tetragonal Pt2Co5Mn in I4/mmm was studied in SevenNet-l3i5 (machine-learned potential), where its cell volume per atom equals 12.4 Å3/atom.
Within GGA-PBEsol, monoclinic Zn5PbS4Te2 in Cm is found to have a cell volume per atom of 23.8 Å3/atom.
cubic SnAuNi2 in Fm-3m was studied in r²SCAN, where its cell volume per atom equals 14.4 Å3/atom.
Within r²SCAN+D3(BJ), monoclinic HfS3 in P2_1/m (-4.5% uniaxial strain along [010]) is found to have an energy difference ΔE with respect to the unstrained lattice of 23.19 meV atom⁻¹ and a uniaxial stress (tension positive) of -8.303 GPa.
Within r²SCAN, MnCo2Al3 in Cmmm (remark: not the ground state) is found to have a net spin moment of 0.00 Bohr magnetons per atom.
Within TM, TiTaPd2Si2 in Amm2 (remark: doubtful: it relaxed to a cell whose proportions differ from the given one's by over 8%) is found to have a formation energy per atom of -0.44 eV per atom.
monoclinic BiCaS2Br in C2/m was studied in rev-vdW-DF2, where its theoretical smallest valence-to-conduction band gap at the same k-point equals 2.164 eV.
Within r²SCAN, hexagonal RuMo in P-6m2 is found to have a cell volume per atom of 14.5 Å3/atom.
Within PET-OMat-S (machine-learned potential), hexagonal LaY2Si6 in P6/mmm is found to have a formation energy per atom of -0.58 eV per atom.
CrB-type YSi (-1.6% uniaxial strain along [100]) was studied in AM05, where its DOS within ~0.2 eV of EF equals 0.559 states/eV per atom and its ⟨vF⟩ equals 4.207 10⁵ m/s.
tetragonal SnCo2Fe8Ge in I4/mmm was studied in r²SCAN, where its cell volume per atom equals 12.6 Å3/atom.
Within PET-OMAD-S (machine-learned potential), trigonal Ge5SnS4Se2 in P-3m1 is found to have an incompressibility of 65 GPa.